Calculated properties

Calculations on an F atom (bonded to C; F-C 1.31 Å; one of 4 alike) of intact adsorbed hexafluorobutadiene on fluorinated (-111) surface of monoclinic HfO₂ with 18.3 F atoms per nm² (areal coverage of 0.76 per square nanometer) with PBEsol ΔSCF on r2SCAN+rVV10 geometries (remark: not checked against measurements; the surface is metastable, as it has a lower form) yield a F 1s core-level shift vs. gas-phase C₄F₆ (F bonded to C, F–C bond length 1.31 Å) of -0.62 eV.